1. the gas-phase dissociative electron attachment e⁻ + Zr(NMe2)(OH)2 → Zr(NMe2)(OH)⁻ + OH: r2SCAN-D4//ωB97X-D3(BJ) (remark: not checked against measurements) thermochemical threshold energy at 0 K 5.26 eV
2. SiI3CH3(ads) on Cu(111): detailed balance with unit sticking on optB88-vdW//rev-vdW-DF2 (remark: the same calculation in rev-vdW-DF2 missed its lab check on binding energies) log10 of the desorption rate constant in s⁻¹ (200 °C) 7.4, log10 of the desorption rate constant in s⁻¹ (300 °C) 9.0, log10 of the desorption rate constant in s⁻¹ (400 °C) 10.1
3. monoclinic ZrO2 (P21/c), cobalt incorporated on the zirconium sublattice (Co_Zr), minimum-energy configuration at every charge state: DD-r2SCAN (remark: the supercell may bias an open shell's anisotropy; not checked against measurements) slope of the formation energy with tensile biaxial strain in the (001) plane (charge -1, Fermi level at the valence band top) 82 meV/%, slope of the formation energy with tensile strain under uniaxial stress along [100] (charge -1, Fermi level at the valence band top) -14 meV/%
4. hydroxylated α-cristobalite SiO2(101) (single silanols, 4.9 OH/nm²), Hf atom (in Cl2H3HfN2; bonded to 2 N and 2 Cl, and to 2 O of the surface) of the adsorbed product of the step O-HfCl3* + N2H4 → O-HfCl2(NHNH2)* + HCl (earlier: HfCl4 binds at O-H and loses Cl as HCl), surface coverage 0.61 nm⁻²: r2SCAN+rVV10 (remark: the product may have lower forms) shortest bond length Hf-N 2.07 Å, longest bond length Hf-N 2.28 Å, shortest bond length Hf-Cl 2.35 Å, longest bond length Hf-Cl 2.42 Å, shortest bond length Hf-O (to the surface) 1.95 Å, longest bond length Hf-O (to the surface) 2.39 Å
5. CH3F adsorbed on Al/Rh-terminated RhAl(110): optB88-vdW//rev-vdW-DF2 (remark: the same calculation in rev-vdW-DF2 missed its lab check on binding energies) harmonic free energy of adsorption at 10 Pa (200 °C) 0.72 eV, harmonic free energy of adsorption at 10 Pa (300 °C) 0.92 eV, harmonic free energy of adsorption at 10 Pa (400 °C) 1.11 eV
6. non-crystalline Ga-Zn oxide of metal composition Ga:Zn = 1:1, O atom (neighbours Ga at 1.83 Å (which has 4 O), Zn at 1.93 Å (4 O), Zn at 1.97 Å (5 O)), defect-free, melt-quenched sample 1: LAK ΔSCF on r2SCAN geometries (remark: not checked against measurements; a learned potential made the glass) core-level O 1s binding-energy shift (relative to its element's mean in the defect-free film) -0.33 eV
7. clean InP(110) surface after uptake of 10.9 F atoms/nm², simulation cell with a 1.47 nm² cross-section parallel to the surface: HSE06//r2SCAN+rVV10 (remark: a rebuilt layer, which a real surface needn't reach; r2SCAN+rVV10 missed its lab check on level shifts) shift of the vacuum level from the unmodified surface (against the potential deep in the slab) 0.80 eV
8. As2 Se3 (C2/m), tungsten incorporated on the arsenic sublattice (W_As), Wyckoff position 4i, 6-fold coordinated by Se, average bond length 2.68 Å: DD-RSH-CAM (remark: spin-orbit coupling matters here, and is left out; less sure for a partly filled d or f shell; a charge may not be stable; this method missed its lab check) transition level above valence band (+3/+1) 0.25 eV, transition level below conduction band (+3/+1) 0.68 eV, transition level above valence band (-1/-4) 0.93 eV, transition level below conduction band (-1/-4) 0.01 eV
9. amorphous Co20Si80, melt-quenched, atoms at rest: r2SCAN + Kubo-Greenwood on PBEsol geometries (remark: this method missed its lab check on glasses; such Si-rich glasses come out far too low; not fully relaxed; a learned potential made the glass) residual resistivity 226 μΩ cm
10. surface step NH3* + I* → NH2* + HI* on the Ni/Si-terminated (111) face of NiSi: harmonic transition-state theory on rev-vdW-DF2 (remark: this method missed its lab check on barriers) log10 of the forward rate constant in s⁻¹ (200 °C, per site at unit coverages) -0.1, log10 of the forward rate constant in s⁻¹ (300 °C, per site at unit coverages) 2.4, log10 of the forward rate constant in s⁻¹ (400 °C, per site at unit coverages) 4.2, log10 of the backward rate constant in s⁻¹ (300 °C, per site at unit coverages) 12.1
11. reaction TaF5(g) + 5/2 [AlH(CH3)2]2(g) → Ta(s) + 1/2 Al(CH3)3(g) + 4 Al(CH3)2F(g) + 1/2 Al(CH3)F2(g) + 5/2 H2(g): ωB97M(2) with measured sublimation enthalpies (remark: the same calculation in ωB97M-V missed its lab check) reaction enthalpy at 298 K -0.37 eV
12. N1 Ni2 W3 (P4132), crystal structure from r2SCAN: r2SCAN meta-GGA ballistic conductance per area (across the (001) plane) 0.204 ×10¹⁵ S/m², ballistic conductance per area (across the (110) plane) 0.193 ×10¹⁵ S/m², ballistic conductance per area (across the (111) plane) 0.196 ×10¹⁵ S/m²
13. single gas-phase pair of neutral Ti and V atoms, zero of energy at infinitely separated atoms, lowest electronic state obtained: scalar-relativistic Hartree-Fock (remark: not checked against measurements) interaction energy (1.8 Å apart) 4.521 eV
14. gaseous Hmmp, name: 1-methoxy-2-methyl-2-propanol: ωB97X-D3(BJ) zero-point energy 4.635 eV
15. electron-induced dipolar dissociation of gaseous SiOBr2 into Br⁻ and SiOBr⁺: ωB97M-V//ωB97X-D3(BJ) (remark: not checked against measurements) thermochemical threshold energy at 0 K 9.30 eV
16. O3 adsorbed on a free sheet of graphene, coverage 0.77 per nm², intact: r2SCAN+rVV10 deformation energy of the surface 0.00 eV, deformation energy of the adsorbate 0.03 eV, interaction energy of the deformed adsorbate and surface -0.41 eV, nonlocal dispersion term of the adsorption energy -0.12 eV, zero-point energy change on adsorption 0.01 eV, highest harmonic wavenumber of the adsorbate 1126 cm-1